When CoV3P4O16 (P1) is calculated with r2SCAN+U, the B/G is 1.06, the compressional wave velocity is 5.87 km/s, the shear sound velocity is 3.79 km/s, the mean sound velocity v_m is 4.16 km/s, the Debye characteristic temperature is 551 K and the theoretical minimum κ_L is 1.5 W/m-K.
We ran r2SCAN shifted to the HSE06 gap on NpScBaO6 (P-31c) and found that its n_⊥c (λ = 589 nm) is 2.11 and its refractive index for 589 nm light polarised parallel to the c-axis is 1.97.
When SnPt6Rh2 (P42/mnm) is calculated with r²SCAN, the cell volume per atom is 15 A^3/atom.
When BaGa2I4 (C2/m) is calculated with r2SCAN+rVV10, the energy spacing of the two uppermost valence bands is 0.01 eV.
When In2SnSe (I-42d) is calculated with r2SCAN+rVV10, the main component V_zz of the EFG tensor at Se is 3.27 ×10²¹ V/m² and the Se quadrupolar asymmetry parameter η_Q is 0.00.
We ran r2SCAN+U+rVV10 on Tl3AgMn2Cl8 (P-3m1) and found that its total magnetic moment per atom is 0.0 μ_B/atom.
When AlGaRhNi (Pmmm) is calculated with r²SCAN, the Im ε_inter at ħω = 0.5 eV is 32, the Im ε_inter at ħω = 0.75 eV is 21, the Im ε_inter at ħω = 1 eV is 15, the Im ε_inter at ħω = 1.25 eV is 12, the Im ε_inter at ħω = 1.5 eV is 11 and the Im ε_inter at ħω = 2 eV is 11.
We ran r²SCAN on AlInAg2Pd2Ti2 (P-4m2) and found that its magnitude of C_Q(Al) is 2.59 MHz and its highest-frequency Al NQR line is 0.775 MHz.